Calculated properties

formula & space group & case & theory & remark & result \\
\hline
Mo(C$_6$H$_6$)$_2$-treated amorphous Al$_2$O$_3$ (7.2 OH/nm², Mo(C$_6$H$_6$) adsorbed, C$_6$H$_6$ released) & - & reaction Mo(C6H6)* + H2 → Mo(H2)* + C6H6 (with the co-reactant's H-H bond parted), 1.11 nm² of surface per supercell & HSE06-D3(BJ)//r2SCAN+rVV10 & not checked against measurements; a higher saddle may lie on the way; a lower path may exist; a spin crossing wasn't calculated; one patch of a glass that a learned potential made; the precursor's own reaction is doubtful; the products lie above the transition state; the slab has a lower form & activation barrier relative to the adsorbed state 0.79 eV; ΔE$_{TS}$ (vs. separated reactants) 0.39 eV \\
HCOOH adsorbate on Ru(0001) precovered with ethylcyclopentadienyl at an areal density of 1.3 nm⁻² & - & slab area 1.59 × 10⁻¹⁴ cm² per cell & optB88-vdW//rev-vdW-DF2 & the same calculation in rev-vdW-DF2 missed its lab check on clean surfaces; the clean surface's cell may differ in width & ΔΔE_ads vs. clean surface (positive = weaker binding) 0.07 eV \\
gaseous Ru(C6H6) & - & name: (benzene)ruthenium & ωB97M-V//ωB97X-D3(BJ) & not checked against measurements; unsure, as CCSD(T) disagrees & adiabatic EA 0.26 eV \\
single CH$_4$ molecule on suspended single-layer h-BN containing a one-ring, six-atom vacancy with 6 singly H-terminated edge atoms & - & - & transition-state theory on rev-vdW-DF2 on r2SCAN+rVV10 geometries & not checked against measurements; rough, by a factor of ten or more; no tunnelling & log10(rate/s⁻¹) for single-pore barrier crossing from the gas (p = 1 bar, T = 25 °C) -28.2; log10(rate/s⁻¹) for single-pore barrier crossing from the gas (p = 1 bar, T = 400 °C) -9.7 \\
rutile SnO$_2$ & - & rhodium replacing tin & r2SCAN with HSE06 band edges & a further charge may be stable & highest thermodynamically stable charge state 1 e; lower end of the stable charge-state range -1 e \\
solid Nd(C12H22NO2)3 (C12H22NO2 has SMILES CCC(C=C([O-])C(C)(C)C)=NCCOC) & - & molecular crystal, SG P-1, 2 f.u./primitive cell & PBE0-D4//rev-vdW-DF2 & the same calculation in rev-vdW-DF2 missed its lab check on differences between like compounds & static energy of sublimation ΔE$_{sub}$, phonons and molecular vibrations excluded 148.1 kJ mol⁻¹; heat of sublimation at 298 K (approximated as static energy − 2RT) 143.1 kJ mol⁻¹; D4 contribution to ΔE$_{sub}$ (static) 186.1 kJ mol⁻¹ \\
vapor-phase ligand metathesis of MoF$_6$ with SiH$_2$I$_2$ giving MoF$_5$I and SiH$_2$FI & - & - & ωB97M-V//ωB97X-D3(BJ) & - & ratio of the Eckart tunneling-corrected to the uncorrected rate constant for the highest TS at 100 °C 1; ratio of the Eckart tunneling-corrected to the uncorrected rate constant for the highest TS at 200 °C 1; ratio of the Eckart tunneling-corrected to the uncorrected rate constant for the highest TS at 300 °C 1; ratio of the Eckart tunneling-corrected to the uncorrected rate constant for the highest TS at 400 °C 1 \\
Rh & Fm-3m & randomly distributed substitutional Si on Rh sites, N$_{defects}$/N$_{sites}$ = 2.9/100 & DFT-PBEsol & - & minimum Si–Si nearest-neighbor distance 2.89 Å; smallest separation between any silicon atom and its nearest rhodium neighbour 2.49 Å; minimum Rh–Rh nearest-neighbor distance 2.58 Å \\
Si(100)-2×1 with the dangling bond of every dimer atom saturated by one F & - & etch step (*Si)2(*SiF)SnF + HF(g) → (*Si)2SnF2 + *SiHF (HF breaking the Sn-Si dimer bond; Sn in place of the reacting Si atom), simulation box with 1.18 nm² in-plane area & transition-state theory on RPBE//r2SCAN+rVV10 & r2SCAN+rVV10 missed its lab check on barriers & log10 of the forward rate per vacant site (s⁻¹) from the gas at a reactant partial pressure of 1 Torr and 25 °C -16.2; log10 of the forward rate per vacant site (s⁻¹) from the gas at a reactant partial pressure of 1 Torr and 250 °C -8.1; log10 of the forward rate per vacant site (s⁻¹) from the gas at a reactant partial pressure of 1 Torr and 600 °C -3.6 \\
O vacancy near the interface of amorphous HfO$_2$ on single-layer MoS$_2$ & - & 1.1 Å into the amorphous HfO2 from interface 1, total charge +2, reaction: H in the O vacancy + H on a nearby anion → the vacancy + H2 & HISS & one path at one site in one model; may include a change elsewhere in the stack; not checked against measurements & reverse reaction barrier 1.27 eV \\
bare W(110) & - & ordered monolayer of the thiol C10H5F17S (R-SH → RS* + ½ H2, R = 1H,1H,2H,2H-perfluorodecyl) & r2SCAN+rVV10 on rev-vdW-DF2 geometries & this kind of calculation missed its lab check & grafting density giving the lowest per-molecule energy (of 2.36, 2.83 and 3.54) 2.36 molecules/nm² \\
O-site F dopant in amorphous InGaZnO (In/Ga/Zn = 1/3/2) & - & threefold O site in the pristine host, with Ga at 1.85 Å and In at 2.09 and 2.09 Å & HISS & a learned potential made the glass; not checked against measurements; one site in one model & E$_{CBM}$ - E(-/+) 0.00 eV \\
H-passivated Si(001) (2×1) in which the first atom's dimer partner is one P atom & - & reaction H* + H* → H2(g) (recombinative desorption) at neighbouring atoms of two dimers in one row (Si-H and Si-H), P left uncapped by H, simulation cell 2.36 nm² in area & r2SCAN+rVV10 & not checked against measurements & reaction energy ΔE$_r$ to the isolated products 2.33 eV; reaction energy ΔE before by-product desorption, products adsorbed 2.29 eV; energy cost of desorbing the gaseous product from the surface 0.04 eV \\
TaN & P-6m2 & migration of the oxygen interstitial, O surrounded by 1 N and 3 Ta at the rate-determining saddle point for three-dimensional diffusion & DFT-r2SCAN & - & lower O vibrational frequency ħω normal to the jump path in a rigid host lattice 68 meV; upper local-mode energy ħω_⊥ of oxygen transverse to the path (frozen host) 89 meV \\
bixbyite In$_2$O$_3$ & Ia-3 & indium monovacancy, indium site having 6 oxygen neighbours, mean distance 2.19 Å, excess of spin-up over spin-down worth 0 μB at charge -1 and 1 μB at charge -2, charge -1 relaxed to a metastable form & DFT-r2SCAN & one charge is never the lowest (negative U); a lower electronic state was found; less sure for a partly filled level; the host also self-traps holes; such energies were too low in their lab check & vertical optical emission energy, defect to valence band, charge -2 before capture 0.11 eV; vertical photoionization energy for hole emission from charge state -1 0.76 eV \\
polar o-phase HfO$_2$ with Ce replacing 6.25% of the cations plane by plane, in adjacent cation planes normal to its b axis & - & fully relaxed Hf$_{30}$Ce$_2$O$_{64}$ supercell & r2SCAN+rVV10 & - & effective coordination number of cerium 6.7; average bond length of Ce 2.263 Å; effective coordination number of hafnium 6.8; average bond length of Hf 2.134 Å; effective coordination number of oxygen 3.4; average bond length of O 2.138 Å \\
substitutional Al at a top-layer Si site of the Si-terminated C54-TiSi$_2$(111) surface & - & axis convention a < b < c & BEEF-vdW on rescaled rev-vdW-DF2 geometries & the same calculation in rev-vdW-DF2 missed its lab check on pure metals; the clean surface is partly reconstructed & substitutional energy of Al at the Si site (μ_Al and μ_Si from the pure solids) 0.30 eV; solute segregation energy (zero at the corresponding site 4.4 Å deep, negative where this site is more stable) 0.00 eV \\
rutile-structured TiO$_2$ with 2 aluminum substituted for titanium and 1 missing oxygen atom per 16 formula units & - & lowest arrangement found, (101) film strained 50% of the way to the lattice of SnO2, space group P1 & r2SCAN+rVV10 & not checked against measurements; the rutile cell can't hold a distortion that may lower it; for one orientation of the dopants & normalised weight w_O at the valence band edge 0.97; relative contribution of Ti orbitals to the CB edge 0.94; relative contribution of O orbitals to the CB edge 0.06 \\
aqueous conversion of [WO2(OH)(H2O)3]⁺ (distorted octahedral, singlet) to [WO(OH)3(H2O)2]⁺ (octahedral, singlet) & - & H₂O(l) used to balance the equation & r2SCAN-D4/SMD//B3LYP-D4 with no outer waters & not checked against measurements & standard Gibbs energy change (ΔG°, 25 °C) -6.1 kJ mol⁻¹ \\
amorphous InGaZnO4 of low density (4.75 g/cm³) & - & Ga atom (bonded to 4 O; 3.99 Å from the defect) at interstitial H (charge -1; as H on metal; nearest metals Zn at 1.6 Å, Zn at 1.7 Å, Ga at 3.7 Å, In at 3.8 Å and Zn at 3.9 Å) & HSE06 on r2SCAN geometries & such values missed their lab check; a learned potential made the glass; usually not the lowest form at this charge; includes a lasting rearrangement of the glass & gallium-71 quadrupolar coupling C_Q 31.6 MHz \\
amorphous ternary oxide containing gallium and zinc in a mole ratio of 1 to 1 & - & Ga atom (bonded to 5 O at 1.90 to 2.03 Å), pristine structure from quench run 1 & HSE06 on r2SCAN geometries & such values missed their lab check; a learned potential made the glass & gallium-71 quadrupolar coupling C_Q 7.2 MHz \\
zincblende SiC & - & germanium replacing carbon & DFT-r2SCAN & this charge state isn't settled & r$_{min}$(Ge–Si), charge state q = +2 2.18 Å; displacement of Ge from the lattice site in charge state +2 0.03 Å \\
gas-phase reaction MoO2Cl2 + HF → MoO2FCl + HCl & - & - & r2SCAN-D4//PBE0-D3(BJ) & not checked against measurements & molar enthalpy of reaction, Δ_rH_m, at 298 K -0.7 kJ mol⁻¹ \\
SiMe3(OEt) adsorbed on amorphous SiO2 with 4.1 F per nm² & - & coverage 0.69 × 10¹⁴ cm⁻², molecular state & ωB97M-V//r2SCAN+rVV10 & not checked against measurements; one small patch, and a learned potential made the glass; the surface is metastable, as it has a lower form & ΔE$_{ads}$ (negative means binding) -0.73 eV \\
monoclinic HfO2 & P21/c & Sr on Hf's site, net spin 1 μB at charge -1 and 0 μB at charge -2 & HISS & one charge is never the lowest (negative U); the host also self-traps holes; such barriers missed their lab check, and real ones can be far lower & activation barrier for capture of a hole at charge -2, Marcus model 0.00 eV \\
rutile-type TiO$_2$–SnO$_2$ superlattice with (110) interfaces & - & 1 and 1 cation planes in turn, stress-free, space group Pm, the ideal rutile cell's axes a ≤ b, single domain at 0 K and fixed strain & DFT-PBEsol & the same calculation in r2SCAN+rVV10 missed its lab check; the cell is polar, so this may be a frozen ferroelectric's response; undoped rutile TiO2 comes out much too soft & mean out-of-plane relative permittivity over a field sweep of ±1 MV cm⁻¹ 24.6; P(1 MV/cm) − P(0) normal to the layers 2.09 μC/cm²; energy storage density (ESD) for a cross-plane field of 1 MV/cm 1.04 J/cm³ \\
gas-phase DI channel e⁻ + TiCl$_4$ → 2e⁻ + TiCl$_3$⁺ + Cl & - & - & B2GP-PLYP-D3(BJ)//ωB97X-D3(BJ) & not checked against measurements & thermochemical reaction threshold ΔE(0 K) 12.77 eV \\
tetragonal HfO$_2$:Sn (P42/nmc, Sn at 37.5% of cations) & - & no applied stress, one SQS realization with cell contents Hf$_{20}$Sn$_{12}$O$_{64}$ & DFT-PBEsol & not checked against measurements; the tetragonal cell is distorted, and is tetragonal only on average & min(a$_{pc}$, b$_{pc}$, c$_{pc}$) 5.042 Å; intermediate pseudocubic lattice parameter 5.088 Å; long-axis lattice parameter of the pseudocubic cell 5.283 Å \\
interstitial H in non-crystalline In-Ga oxide of metal ratio In:Ga = 1:1 & - & 180-atom supercell, sample 3, E$_F$ at the CBM, referenced to ½H$_2$ & HSE06 (relaxed in HSE06) & a learned potential made the glass; not checked against measurements & ΔE$_f$ of the most stable configuration among the sites, q = +1 -1.07 eV; minimum E$_{form}$ over sites (q = -1, non-hydride structures omitted at q = -1) 1.01 eV \\
gas-phase reaction SeMe(iPr) → SeMe + iPr & - & - & a collision-limit estimate on ωB97M-V//PBE0-D3(BJ) & not checked against measurements & log10 of the upper limit to the high-pressure-limit rate constant (s⁻¹) at 200 °C -8.0; log10 of the upper limit to the high-pressure-limit rate constant (s⁻¹) at 300 °C -3.3; log10 of the upper limit to the high-pressure-limit rate constant (s⁻¹) at 400 °C 0.0 \\
one Ag atom on free-standing monolayer 1H-TaS2 with one Ta vacancy & - & - & rev-vdW-DF2 & not checked against measurements; a trap on the path costs more to leave; leaving the opening costs more & trans-sheet penetration energy barrier measured from the as-landed position 0.08 eV \\
gaseous Cu(acac) & - & name: (acetylacetonato)copper & B2GP-PLYP-D3(BJ)//ωB97X-D3(BJ) & not checked against measurements; the double hybrid and the other functionals disagree & first vertical ionization energy 8.88 eV; IE_ad 8.41 eV \\